Tl₂PbI₂Cl₂ (I4/mmm)
functional: r²SCAN shifted to the HSE06 gap + spin-orbit coupling
calculated onset above band gap: 0.00 eV
onset of direct absorption at 10 per μm: 3.04 eV
direct absorption at 589 nm: 2.7 per μm
efficiency of an ideal solar cell 0.5 μm thick by direct absorption: 21.4 %